Compound  Symmetry  System  Method  Remark  Result
Pd3Ni3V2  Fmmm  in the V2Pd3Au3 lattice  PBEsol  -  bulk elastic modulus 64 GPa
Pb4SeSTe2  I-4  -  SevenNet-l3i5 (machine-learned potential)  -  frequency of the lowest Γ-point optical mode (negative values denote imaginary frequencies) -43.04 cm⁻¹
NiSbO2  C2221  ferromagnetically ordered  PBEsol  -  calculated electronic band gap 0.00 eV
SnPd4In  Cmmm  -  r2SCAN+rVV10  -  DOS within ~0.2 eV of EF 0.366 states/eV per atom
Co9Fe7  I4/mmm  -  r2SCAN  -  net magnetization 0.59 μ_B/atom
Al2LuLaO6  P4/mmm  -  PBEsol  without LO-TO splitting  highest optical phonon frequency at Γ 789 cm⁻¹
Al5In2P5As2  R3m  -  r2SCAN  -  ΔEf -0.58 eV atom⁻¹
Bi2In2Se5  P-3m1  -  rev-vdW-DF2  -  ΔEf -0.41 eV atom⁻¹